{"compound": "amorphous HfO2 with 6.7×10¹⁴ OH/cm²", "system": "reaction O-H* + MoCl5 → O-MoCl4* + HCl at a full inhibitor layer of acetylacetone (enol) (bound by Hacac + OH* → C5H7O2* + H2O; 3.3 per nm²), lateral cell area: 1.19 nm²", "method": "r2SCAN+rVV10", "remark": "not checked against measurements; a product has no bond to the surface, and might desorb; a surface atom is drawn up, over an unknown barrier; one patch of a glass that a learned potential made", "reaction energy (from the separated reactants to the adsorbed products) [eV]": -1.07, "reaction energy (from the separated reactants to the separated products) [eV]": -0.82}
{"compound": "α-cristobalite SiO2(101) surface with 4.9 Si-H groups per nm²", "system": "reaction Si-H* + Mo(PhEt)2 → Si-Mo(PhEt)(PhEt·H)* (Mo(PhEt)2 = bis(ethylbenzene)molybdenum), lateral cell area: 1.63 nm²", "method": "HSE06-D3(BJ)//r2SCAN+rVV10 with a ωB97M-V cluster correction", "remark": "not checked against measurements; the path runs on past a lower product", "reaction energy (from the separated reactants to the adsorbed products) [eV]": 0.71}